Simulation summary

ordered Sc0.125Al0.875N (Cm), rhenium atom occupying a scandium lattice site, an ordered alloy, in the growth that favours it most, with chemical potentials relative to the elements of 0 eV for Re and -3.33 eV for Sc by r²SCAN with HSE06 band edges (remark: the host itself is unstable; the chemical potentials are unsure; an unsure finite-size correction; not checked against measurements) -> formation energy with Fermi level at valence band top (charge +4) -4.14 eV, formation energy with Fermi level at valence band top (charge +3) -3.66 eV, formation energy with Fermi level at valence band top (charge -3) 18.54 eV, formation energy with Fermi level at valence band top (charge -4) 24.37 eV
alpha-Ga2O3 (R-3c), B on O's site, in the growth that favours it most, with chemical potentials relative to the elements of -1.53 eV for B and -3.34 eV for O by r²SCAN with HSE06 band edges (remark: a lower state may be missing; not checked against measurements) -> formation energy with Fermi level at valence band top (charge +1) 1.96 eV, formation energy with Fermi level at valence band top (charge 0) 6.60 eV
HfSiO4 (hafnium silicate) (I4_1/amd), interstitial phosphorus atom, in the growth that favours it most, with chemical potentials relative to the elements of 0 eV for P by r²SCAN with HSE06 band edges (remark: a lower state may be missing; not checked against measurements) -> formation energy with Fermi level at valence band top (charge +2) -0.22 eV, formation energy with Fermi level at valence band top (charge +1) 3.22 eV, formation energy with Fermi level at valence band top (charge 0) 7.67 eV, formation energy with Fermi level at valence band top (charge -1) 11.74 eV, formation energy with Fermi level at valence band top (charge -2) 17.36 eV, formation energy with Fermi level at valence band top (charge -3) 22.09 eV
rutile tin dioxide (P4_2/mnm), sulfur atom occupying an oxygen lattice site, in the growth that favours it most, with chemical potentials relative to the elements of -0.5 eV for S and -2.57 eV for O by r²SCAN with HSE06 band edges (remark: an unsure finite-size correction; not checked against measurements) -> formation energy with Fermi level at valence band top (charge +6) -4.58 eV, formation energy with Fermi level at valence band top (charge +5) -3.30 eV, formation energy with Fermi level at valence band top (charge +4) -2.70 eV, formation energy with Fermi level at valence band top (charge +3) -0.73 eV
α-germanium selenide (Pnma), copper atom occupying a germanium lattice site, in the growth that favours it most, with chemical potentials relative to the elements of -0.21 eV for Cu and 0 eV for Ge by r²SCAN+rVV10 with HSE06 band edges + a hydrogenic model with r²SCAN's band mass (remark: not checked against measurements) -> formation energy with Fermi level at valence band top (charge 0) 1.08 eV
MgO (magnesium oxide) (Fm-3m), hydrogen atom occupying an oxygen lattice site, in the growth that favours it most, with chemical potentials relative to the elements of -0.71 eV for H and -5.95 eV for O by r²SCAN with HSE06 band edges (remark: not checked against measurements) -> formation energy with Fermi level at valence band top (charge +1) -3.48 eV, formation energy with Fermi level at valence band top (charge -1) 9.82 eV, formation energy with Fermi level in mid gap -0.21 eV
wurtzite beryllium oxide (P6_3mc), arsenic atom occupying an oxygen lattice site, with the pure elements as reservoirs by HSE06 (remark: an unsure finite-size correction; not checked against measurements) -> formation energy with Fermi level at valence band top (charge +5) -0.62 eV
monoclinic hafnia, interstitial gold atom, in the growth that favours it most, with chemical potentials relative to the elements of 0 eV for Au by r²SCAN with HSE06 band edges (remark: a lower state may be missing; an unsure finite-size correction; not checked against measurements) -> formation energy with Fermi level at valence band top (charge +3) -1.14 eV
3C-SiC (F-43m), interstitial Mn, in the growth that favours it most, with chemical potentials relative to the elements of -0.39 eV for Mn by r²SCAN with HSE06 band edges + a hydrogenic model with r²SCAN's band mass (remark: a lower state may be missing; not checked against measurements) -> formation energy with Fermi level at valence band top (charge 0) 6.05 eV
alpha-silicon nitride, titanium atom occupying a silicon lattice site, on the 6c site with 4 N neighbours at a mean 1.74 Å, in the growth that favours it most, with chemical potentials relative to the elements of -2.87 eV for Ti and -1.6 eV for Si by r²SCAN with HSE06 band edges (remark: not checked against measurements) -> formation energy with Fermi level at valence band top (charge 0) 1.24 eV, formation energy with Fermi level at valence band top (charge -1) 5.42 eV, formation energy with Fermi level at valence band top (charge -2) 11.05 eV, formation energy with Fermi level in mid gap 1.24 eV
HfZrO4 (P21), C on Zr's site, an ordered alloy, in the growth that favours it most, with chemical potentials relative to the elements of -1.89 eV for C and -9.04 eV for Zr by r²SCAN with HSE06 band edges + a polaron self-interaction correction (remark: not checked against measurements) -> formation energy with Fermi level at valence band top (charge +1) 1.12 eV
tausonite (STO), interstitial nickel atom, in the growth that favours it most, with chemical potentials relative to the elements of 0 eV for Ni by r²SCAN with HSE06 band edges + a polaron self-interaction correction (remark: a lower state may be missing; not checked against measurements) -> formation energy with Fermi level at valence band top (charge +1) 0.44 eV